TASK gives Sb on Si's site near the interface of nitrided SiO2 on the polar faces of 4H-SiC (Si-face 4H-SiC(0001)/nitrided SiO2 interface 1, 3.1 Å on the 4H-SiC side) (remark: one site in one model; shallow levels aren't counted) a most stable defect charge state at the valence-band edge of 4H-SiC of 1 e and a q at E_F = E_CBM (4H-SiC) of -1 e.